Simulation summary

| formula | case | theory | quadrupole coupling constant CQ(²⁷Al) [MHz] | ∫(ρ↑ − ρ↓) dV over the atom's Voronoi cell [electrons] |
|---|---|---|---|---|
| wurtzite AlN | Zr-O pair (Zr_Al–O_N), charge -1, spin 1/2, about Cs symmetry, nucleus: Al with 4 N at 1.88 to 1.90 Å, 5.32 Å from the atom with the most spin, mean of 2 alike | PBEsol on HSE06 geometries | 1.58 | 0.005 |